DFT results

When YMn3Al4O12 in Im-3 is calculated with LDA+U (remark: not the ground state), the largest single-site spin moment (m$_{max}$) is 3.885 μB. When a neutral La-site vacancy (14-fold site) in La$_5$Ag$_2$In in I4/mcm (32-atom cell, chemical potentials of the pure elements) is calculated with r2SCAN+D4, the ΔE$_f$ is 1.33 eV. We ran r2SCAN+D3(BJ) on neutral B on the Pt site (6-fold site) in BaLaPt$_8$B$_2$ in P6/mmm (36-atom cell, chemical potentials of the pure elements) and found that its ΔE$_f$ is 1.87 eV. When a (101)-oriented surface of Mg$_3$PtAu$_2$ in P4/mmm (thickness t = 9.1 Å) is calculated with r2SCAN+SOC, the work function φ is 3.85 eV.